Simulation summary

## YScRuPt (F-43m)
r2SCAN results
closest Sc–Ru contact distance: 2.89 Å
closest Y–Pt contact distance: 2.89 Å
closest Y–Ru contact distance: 2.89 Å

## Pt6ZnGa8 (R-3)
r2SCAN results
closest Pt–Ga contact distance: 2.50 Å
closest Pt–Zn contact distance: 2.63 Å

## Y3PtIn5 (P-62m)
r2SCAN results
closest Pt–In contact distance: 2.87 Å
d_NN(In–In): 2.90 Å
closest Y–Pt contact distance: 2.97 Å

## LiAsF6 (R-3)
r2SCAN results
closest As–F contact distance: 1.74 Å
closest Li–F contact distance: 2.02 Å

## CsGaMo2O8 (P-3m1)
r2SCAN results
closest Mo–O contact distance: 1.72 Å
closest Ga–O contact distance: 1.95 Å
closest Cs–O contact distance: 3.28 Å

## ThRuGa2 (P2_1/m)
r2SCAN results
closest Ru–Ga contact distance: 2.63 Å
closest Th–Ru contact distance: 2.70 Å

## BiSeAt (P3m1)
r2SCAN+rVV10 results
closest Bi–Se contact distance: 2.87 Å
closest Bi–At contact distance: 3.31 Å

## Ca4ScSn3 (I4/mcm)
r2SCAN results
closest Sc–Sn contact distance: 2.97 Å
d_NN(Sn–Sn): 3.13 Å
closest Ca–Sn contact distance: 3.22 Å